DFT results

Crystal, Space group, Theory, Computed band gap [eV]
CoI2SbSc2, P3m1, hybrid DFT (HSE06), 1.1
O23P6Sb2Te, R-3, hybrid DFT (HSE06), 3.1
Bi3AlO6, Cmc21, r2SCANh, 3.8
Cr3Mg2N5, R-3m, DFT (r2SCAN), 0.0
Fe2Pt3Al, P-3m1, DFT (r2SCAN), 0.0
Bi2OSr4, I4/mmm, hybrid DFT (HSE06), 1.4
Al12Zn, P63/m, DFT (r2SCAN), 0.0
Sc2SeTe2, C2/c, hybrid DFT (HSE06), 1.1
CsFeTe2, I4/mcm, r2SCAN+rVV10, 1.1
Cu3NaO12Ti4, P-1, DFT (r2SCAN), 0.4
inverse Heusler CoFe2Si, -, hybrid DFT (HSE06), 0.0
RuCd2H6, R-3, r2SCANh, 3.9
BaClO3ScSr, P-421m, hybrid DFT (HSE06), 5.3
AcAsBa2O8Zr3, P4mm, G0W0 with spin-orbit coupling, 1.9
Sn4TeSe7, R3m, hybrid DFT (HSE06), 0.6
As6Ca20HgPbSe18Sn6, P-3m1, hybrid DFT (HSE06), 0.0
SeTe2, P63mc, r2SCAN+rVV10, 0.6
As2BaO8Sr2, R-3m, hybrid DFT (HSE06), 6.1
AlBaCu5, P-3, DFT (r2SCAN), 0.0
BaFe3CuAs3, Pccm, DFT (r2SCAN), 0.0
Ag16PbMg8Si7Se32, P-42m, HSEsol, 1.2
Li6AcSb3, Immm, G0W0 with spin-orbit coupling, 1.2
AgCuReCl6, R3, hybrid DFT (HSE06), 2.4
Ge2MoN4, P63/mmc, r2SCANh, 1.3
C7Nb2Sc6, Fm-3m, hybrid DFT (HSE06), 0.0
Ca8O24TcTi7, P-1, DFT (r2SCAN), 1.4
Cu2Mg10Te24Zn13, Pm, DD-r2SCANH with spin-orbit coupling, 2.5
K9HC13O(OH)8, P1, hybrid DFT (HSE06), 0.2
InNaO4Sn, Pmc21, DFT (r2SCAN), 2.4
AlLa2Rh2, C2/c, DFT (r2SCAN), 0.0
ordered Hg0.5Cd0.5O, P4122, hybrid DFT (HSE06), 2.1
Cu3La3Sb4, I-43d, hybrid DFT (HSE06), 0.5